Computed values

Cu diffusion along the Σ7 (0001) twist grain boundary in hcp Ru by RPBE (remark: the same calculation in r2SCAN missed its lab check) → excess energy of Cu on a substitutional site over the most favorable Cu configuration there 0.00 eV, excess energy of the Cu_Ru–V_Ru defect complex over the most favorable Cu state there 1.63 eV
Cu diffusion along the coincidence interface of Ru(0001) with N-terminated WC-type TaN(0001), 16:13 heterointerface supercell, azimuthal angle 13.9°, misfit strain of 2.2% and 2.2% accommodated in TaN by DFT (PBEsol) (remark: the same calculation in r2SCAN missed its lab check; an idealized interface) → excess energy of Cu on a substitutional site over the most favorable Cu configuration there 0.00 eV